Calculations on S substituting for O in Hf3ZrO (Pm-3m) (1 in 8) with HSE06 yield a density of states within about 0.4 eV of the Fermi level of 0.523 states/eV per atom.
Calculations on tetragonal RhFeSrP<sub>2</sub> (No. 119) with MACE-MPA-0 (machine-learned potential) yield a shear modulus (Hill average) of 35.06 GPa, a Young's modulus (Hill average) of 92.22 GPa, an elastic constant C11 of 179.1 GPa, an elastic constant C12 of 48.99 GPa, an elastic constant C13 of 58.08 GPa and an elastic constant C33 of 93.12 GPa.
With WC, we obtain for tetragonal In<sub>3</sub>Al<sub>2</sub>AgSe<sub>8</sub> (No. 81) a volume of 26.3 Å³/atom.
Calculations on tetragonal Mn<sub>2</sub>WTa<sub>3</sub> (No. 123) with HSE06 yield a density of states within about 0.2 eV of the Fermi level of 0.413 states/eV per atom.